DFT results

We ran rev-vdW-DF2 on Al(CH3CH(CH2)CH3)3 adsorbed on Al-terminated RuAl(100) precovered with 6.2 CO per nm² (1.61 nm² cell) (remark: the layer rearranges into a higher form than its reference, and a lower one may exist; an adsorbed state may be short-lived) and found that its shortest bond from adsorbate C to surface Al is 2.45 Å, its shortest bond from adsorbate H to surface Al is 2.00 Å, its longest Al-C bond length within the adsorbate is 2.09 Å and its longest C-C bond length within the adsorbate is 1.54 Å.

We ran rev-vdW-DF2 on EtCpH adsorbed on Al-terminated Ni2Al3(10-11) (EtCpH: 1-ethylcyclopentadiene) and found that its shortest bond from adsorbate C to surface Al is 2.09 Å and its longest C-C bond length within the adsorbate is 1.56 Å.

When the CH<sub>3</sub>/CoAl(110) adsorption system (Al/Co-terminated, 14.3 Al/nm² preadsorbed) (0.91 nm² surface supercell) is calculated with rev-vdW-DF2, the shortest bond from adsorbate C to surface Al is 1.97 Å and the C-H bond length within the adsorbate is 1.10 Å.

When Al(CH3CH(CH2)CH3)3I adsorbed on Al/Cu-terminated η2-CuAl(001) (axes b < c < a) is calculated with rev-vdW-DF2, the shortest bond from adsorbate C to surface Al is 2.54 Å, the shortest bond from adsorbate I to surface Al is 2.74 Å, the longest Al-C bond length within the adsorbate is 2.06 Å, the longest C-C bond length within the adsorbate is 1.54 Å and the Al-I bond length within the adsorbate is 2.88 Å.

When adsorbed CH<sub>3</sub>C(CH<sub>2</sub>)OH on Al-terminated NiAl(100) is calculated with rev-vdW-DF2, the shortest bond from adsorbate C to surface Al is 2.05 Å, the shortest bond from adsorbate O to surface Al is 1.93 Å, the longest C-C bond length within the adsorbate is 1.54 Å and the C-O bond length within the adsorbate is 1.55 Å.

We ran rev-vdW-DF2 on CH<sub>3</sub> adsorbed on Al-terminated Al<sub>3</sub>Ti(110) precovered with 10.7 C per nm² (1.4 nm² surface supercell) (remark: the surface itself rearranges; the layer rearranges into a lower form than its reference; the layer has a lower arrangement that the search missed; may include a further rebuilding of the surface) and found that its shortest bond from adsorbate C to surface Al is 1.97 Å and its C-H bond length within the adsorbate is 1.10 Å.

When CH<sub>2</sub>CH on the (101) face of Al/Cu-terminated θ-CuAl<sub>2</sub> is calculated with rev-vdW-DF2, the shortest bond from adsorbate C to surface Al is 1.97 Å, the shortest bond from adsorbate C to surface Cu is 2.18 Å, the longest C-H bond length within the adsorbate is 1.10 Å and the C-C bond length within the adsorbate is 1.38 Å.

When cyclo[C(CH<sub>2</sub>)CCHCHCH] on Al-terminated D0₂₃-type ZrAl<sub>3</sub>(110) is calculated with rev-vdW-DF2, the shortest bond from adsorbate C to surface Al is 1.98 Å, the shortest bond from adsorbate C to surface Zr is 2.88 Å and the longest C-C bond length within the adsorbate is 1.49 Å.